Zn4Pt2Ba, (100) slab, ~8 Å thick, indexed on the ordered crystal's axes, outermost Zn replaced by Cd by HSEsol -> density of states within about 0.2 eV of the Fermi level 0.301 states/eV per atom
In2RhLa in Cmcm by r2SCAN -> density of states within about 0.2 eV of the Fermi level 0.402 states/eV per atom
AgSr2 in I4/mcm, (101) face, film thickness 10.5 Å by v2-sregTM -> density of states within about 0.2 eV of the Fermi level 0.907 states/eV per atom
CuCa2Ge2 in C2/m, (010) face, film thickness 6.5 Å by r2SCAN -> density of states within about 0.2 eV of the Fermi level 0.640 states/eV per atom
Ga2Mn2Si, (0001) slab, thickness ≈ 10 Å, indices referred to the ordered cell by SOGGA -> density of states within about 0.2 eV of the Fermi level 0.562 states/eV per atom, spin polarisation near the Fermi level 5.71 %, largest spin moment on one atom 2.790 μB
Al3Co4Ta in I4/mmm, (100) face, film thickness 8.2 Å by r2SCAN+rVV10 -> density of states within about 0.2 eV of the Fermi level 0.429 states/eV per atom, spin polarisation near the Fermi level 11.80 %, largest spin moment on one atom 1.161 μB
AlAu2Ca2 in C2/c, (100) face, film thickness 9.8 Å by r2SCAN -> density of states within about 0.2 eV of the Fermi level 0.473 states/eV per atom
Cu3Pt in I4/mmm by r2SCAN+D3(BJ)+SOC -> density of states within about 0.2 eV of the Fermi level 0.277 states/eV per atom